hybrid DFT (HSE06) gives LiFeF4 (P2/c) a HSE06 band gap reduction on ferromagnetic spin alignment of 0.34 eV and a HSE06 energy gap of the FM spin configuration of 5.02 eV. DFT (r2SCAN) predicts that orthorhombic Ni$_{4}$B$_{3}$ (Pnma, #62) has a total magnetic moment per atom of 0.0 μB/atom. In experiments on BaLa2CuO5 (P4/mbm), the saturation moment per atom is 0.95 μB (La 422-phase, tetragonal P4/mbm, per Cu atom). DFT (r2SCAN) gives tetragonal BaLa$_{2}$CuO$_{5}$ (P4/mbm, #127) (remark: the magnetic order is undecided) a largest atomic magnetic moment of 0.61 Bohr magnetons, a magnetization of 0.08 T and an energy change from FM to the most stable non-FM ordering of 0.0 meV per magnetic atom. DFT (r2SCAN) gives Na2ZnH4 (Pmn21) an average volume per atom of 14 Å³/atom. hybrid DFT (HSE06) predicts that Sb2Te2S (R-3m) has a calculated E$_{g}$ (direct) of 0.46 eV. DFT (r2SCAN) predicts that hexagonal ordered Zr$_{0.5}$Ti$_{0.5}$S (P$\bar{6}$m2, #187) has an average volume per atom of 16 Å³/atom. DFT (r2SCAN) predicts that half-Heusler LiInSn (F-43m) has a shear modulus G of 28 GPa and an E of 69 GPa. r2SCAN+rVV10 gives tetragonal CsPb$_{2}$I$_{4}$Cl (I4/mcm, #140) an average volume per atom of 38 Å³/atom. DFT (PBE) gives orthorhombic Ni$_{6}$P (Cmcm, #63) a largest atomic magnetic moment of 0.32 Bohr magnetons, a magnetization of 0.00 T, an absolute value of the spin polarization at E$_{F}$ of 0.0 % and an energy change from FM to the most stable non-FM ordering of -1 meV per magnetic atom. hybrid DFT (HSE06) gives orthorhombic Ba$_{2}$Lu$_{2}$O$_{5}$ (Ima2, #46) a total magnetic moment per atom of 0.0 μB/atom. r2SCAN+rVV10 gives BaPO3F (Pnma) an E$_{f}$ of -3.2 eV atom⁻¹. DFT (r2SCAN) predicts that rhombohedral NaScP$_{2}$Se$_{6}$ (R3, #146) has a total magnetic moment per atom of 0.0 μB/atom. r2SCAN+D3 gives tetragonal CsRbAu$_{2}$Cl$_{6}$ (I$\bar{4}$m2, #119) a total magnetic moment per atom of 0.0 μB/atom. r2SCAN+rVV10 predicts that tetragonal LiFeSiO$_{4}$ (I$\bar{4}$, #82) has a crystallographic density D$_{x}$ of 3.08 g/cc, a signed distance to the hull of all other phases (positive above) of 85 meV atom⁻¹ and an atomisation energy per atom of 5.63 eV atom⁻¹. optB86b-vdW gives rhombohedral AlSbO$_{3}$ (R$\bar{3}$, #148) an E$_{f}$ of -2.3 eV atom⁻¹. r2SCAN+rVV10 predicts that monoclinic AgPbSbSe$_{3}$ (Cm, #8) has an average volume per atom of 26 Å³/atom.